{"compound": "gas-phase reaction PtMe2(cod) + HF → PtMeF(cod) + CH4", "system": "cod: 1,5-cyclooctadiene", "method": "ωB97M-V//PBE0-D3(BJ)", "remark": "not checked against measurements; the barrier from the reactants' complex may be much higher", "Δ‡H (one step, 298 K, from separated reactants) [kJ mol⁻¹]": 80.4, "single-step Gibbs energy of the transition state relative to separated reactants at 298 K and 1 bar [kJ mol⁻¹]": 123, "single-step Gibbs energy of the transition state relative to separated reactants at 500 K and 1 bar [kJ mol⁻¹]": 153, "single-step Gibbs energy of the transition state relative to separated reactants at 700 K and 1 bar [kJ mol⁻¹]": 183}
{"compound": "gas-phase reaction InH2F → InH + HF", "method": "PBE0-D3(BJ)", "remark": "not checked against measurements", "single-step barrier height in enthalpy at 298 K [kJ mol⁻¹]": 167.5, "single-step entropy of activation, ΔS‡, at 298 K and 1 bar [J/(mol K)]": 5}
{"compound": "the gas-phase reaction SiHCl3 + H2O → SiHCl2(OH) + HCl", "method": "PBE0-D3(BJ)", "remark": "not checked against measurements; the barrier from the reactants' complex may be much higher", "Δ‡H (one step, 298 K, from separated reactants) [kJ mol⁻¹]": 64.9, "activation entropy at 298 K and 1 bar for a single step, relative to separated reactants [J/(mol K)]": -145}
{"compound": "gas-phase reaction SiBr4 + HCl → SiBr3Cl + HBr", "method": "r2SCAN-D4//ωB97X-D3(BJ)", "remark": "the same calculation in ωB97M-V missed its lab check on activation energies", "activation enthalpy ΔH‡ at 298 K for the singlet pathway from isolated reactants [kJ mol⁻¹]": 146.2}
{"compound": "gas-phase reaction SiClI3 → SiClI + I2", "method": "r2SCAN+rVV10//ωB97M-V", "remark": "the same calculation in ωB97M-V missed its lab check on main-group barriers; the saddle lies below the separated products", "activation enthalpy of an individual reaction step at 298 K [kJ mol⁻¹]": 273.1}
{"compound": "gas-phase reaction Si(CH3)3(N(CH3)2) + cyclo[CH2SiH2CH2SiH2] → Si(CH3)3(CH2SiH2CH2SiH2N(CH3)2)", "system": "second reactant: a molecular model of a carbosilane ring of two Si; surface modeled: a low-k organosilicate", "method": "ωB97M-V//ωB97X-D3(BJ)", "remark": "not checked against measurements", "activation enthalpy ΔH‡ at 298 K for the singlet pathway from isolated reactants [kJ mol⁻¹]": 129.7}
{"compound": "the gas-phase reaction SiMe2(NMe2)2 + NH3 → SiMe2(NH2)(NMe2) + HNMe2", "method": "ωB97M(2)//PBE0-D3(BJ)", "remark": "not checked against measurements; the barrier from the reactants' complex may be much higher", "Δ‡H (one step, 298 K, from separated reactants) [kJ mol⁻¹]": 137.2}
{"compound": "gas-phase ligand-exchange reaction Ti(CH3)Cl3 + Si2H6 → TiH(CH3)Cl2 + SiH3SiH2Cl", "method": "r2SCAN-D4//ωB97X-D3(BJ)", "remark": "not checked against measurements; the saddle lies below the separated products", "activation enthalpy ΔH‡ at 298 K for the singlet pathway from isolated reactants [kJ mol⁻¹]": 111.1}
{"compound": "gas-phase reaction Rh(EtCp)(cod) → Rh(CH3)(cod) + cyclo[C(CH2)CHCHCHCH]", "system": "cod: 1,5-cyclooctadiene", "method": "r2SCAN-D4//PBE0-D3(BJ)", "remark": "the same calculation in ωB97M-V missed its lab check on main-group barriers; the saddle lies below the separated products; a bond opens before this saddle, over an unknown barrier", "activation enthalpy of an individual reaction step at 298 K [kJ mol⁻¹]": 259.7}
{"compound": "the gas-phase silylation CuI + Si2H6 → Cu(SiH3) + SiH3I", "method": "CCSD(T)//ωB97X-D3(BJ)", "remark": "not checked against measurements; the saddle lies below the separated products; its basis overbinds saddles with such heavy atoms, so the barrier is probably too low", "activation enthalpy ΔH‡ at 298 K for the singlet pathway from isolated reactants [kJ mol⁻¹]": -16.3}
{"compound": "addition channel of the gas-phase MoO2Br2 + SiH4 reaction leading to MoO(SiH3)(OH)Br2", "method": "r2SCAN-D4//ωB97X-D3(BJ)", "remark": "not checked against measurements", "activation enthalpy ΔH‡ at 298 K for the singlet pathway from isolated reactants [kJ mol⁻¹]": 167.4}
{"compound": "the gas-phase abstraction SiHCl3 + O → SiCl3 + OH", "method": "PBE0-D3(BJ)//ωB97X-D3(BJ)", "remark": "the same calculation in ωB97M-V missed its lab check on activation energies", "enthalpy barrier at 298 K with respect to the free reactants on the triplet potential energy surface [kJ mol⁻¹]": -12.2}
{"compound": "the gas-phase ligand exchange WCl6 + AlH(CH3)2 → WHCl5 + Al(CH3)2Cl", "method": "PW6B95-D3(BJ)//ωB97X-D3(BJ)", "remark": "not checked against measurements", "activation enthalpy ΔH‡ at 298 K for the singlet pathway from isolated reactants [kJ mol⁻¹]": 9.3}
{"compound": "the gas-phase abstraction RhCl3 + SiH3 → RhCl2 + SiH3Cl", "method": "PBE0-D3(BJ)//ωB97X-D3(BJ)", "remark": "the same calculation in ωB97M-V missed its lab check on activation energies; a ground state's spin is unsure", "ΔH‡(298 K) relative to separated reactants on the doublet surface [kJ mol⁻¹]": -234.7}
{"compound": "gas-phase reaction GeH3(NEt2) → GeH2 + HNEt2", "method": "CCSD(T)//PBE0-D3(BJ)", "remark": "not checked against measurements", "single-step barrier height in enthalpy at 298 K [kJ mol⁻¹]": 211.3}
{"compound": "gas-phase reaction Hf(OEt)4 + NH3 → Hf(NH2)(OEt)3 + EtOH", "method": "r2SCAN-D4//PBE0-D3(BJ)", "remark": "not checked against measurements; the saddle lies below the separated products; the barrier from the reactants' complex may be much higher", "Δ‡H (one step, 298 K, from separated reactants) [kJ mol⁻¹]": 32.6}
{"compound": "the gas-phase ligand exchange In(CH3)3 + SiH3N(CH3)2 → In(N(CH3)2)(CH3)2 + SiH3CH3", "method": "r2SCAN-D4//ωB97X-D3(BJ)", "remark": "not checked against measurements", "activation enthalpy ΔH‡ at 298 K for the singlet pathway from isolated reactants [kJ mol⁻¹]": 51.6}
{"compound": "gas-phase reaction Ge(OtBu)4 + HF → GeF(OtBu)3 + tBuOH", "method": "r2SCAN-D4//PBE0-D3(BJ)", "remark": "not checked against measurements; the barrier from the reactants' complex may be much higher", "Δ‡H (one step, 298 K, from separated reactants) [kJ mol⁻¹]": 24.3}
{"compound": "gas-phase silylation reaction SnCl2 + SiH4 → Sn(SiH3)Cl + HCl", "method": "PW6B95-D3(BJ)//ωB97X-D3(BJ)", "remark": "not checked against measurements; the saddle lies below the separated products", "activation enthalpy ΔH‡ at 298 K for the singlet pathway from isolated reactants [kJ mol⁻¹]": 131.9}
{"compound": "the gas-phase oxidative addition Ir(acac)(CO)2 + NH3 → IrH(acac)(NH2)(CO)2", "system": "acac: acetylacetonate", "method": "r2SCAN-D4//ωB97X-D3(BJ)", "remark": "the same calculation in ωB97M-V missed its lab check on activation energies", "activation enthalpy ΔH‡ at 298 K for the singlet pathway from isolated reactants [kJ mol⁻¹]": 143.8}
{"compound": "gas-phase reaction Zr(NEt2)(OMe)3 → ZrH(OMe)3 + EtN=CHMe", "method": "PBE0-D3(BJ)", "remark": "not checked against measurements; the saddle lies below the separated products", "single-step barrier height in enthalpy at 298 K [kJ mol⁻¹]": 158.3, "single-step entropy of activation, ΔS‡, at 298 K and 1 bar [J/(mol K)]": -21}
{"compound": "gas-phase reaction Cu(thd)2 + H2 → CuH(thd) + Hthd", "system": "thd: 2,2,6,6-tetramethyl-3,5-heptanedionato", "method": "ωB97M-V//PBE0-D3(BJ)", "remark": "not checked against measurements; the saddle lies below the separated products; oxidative addition wasn't searched", "Δ‡H (one step, 298 K, from separated reactants) [kJ mol⁻¹]": 131.4, "single-step Gibbs energy of the transition state relative to separated reactants at 298 K and 1 bar [kJ mol⁻¹]": 163, "single-step Gibbs energy of the transition state relative to separated reactants at 500 K and 1 bar [kJ mol⁻¹]": 185, "single-step Gibbs energy of the transition state relative to separated reactants at 700 K and 1 bar [kJ mol⁻¹]": 209}
{"compound": "gas-phase reaction SbMe3 + HF → SbMe2F + CH4", "method": "ωB97M(2)//PBE0-D3(BJ)", "remark": "not checked against measurements; the barrier from the reactants' complex may be much higher", "Δ‡H (one step, 298 K, from separated reactants) [kJ mol⁻¹]": 131.6}
{"compound": "gas-phase reaction Al(CH3)2Cp → Al(CH3) + cyclo[CH(CH3)CHCHCHCH]", "method": "r2SCAN-D4//PBE0-D3(BJ)", "remark": "the same calculation in ωB97M-V missed its lab check on main-group barriers", "activation enthalpy of an individual reaction step at 298 K [kJ mol⁻¹]": 298.0}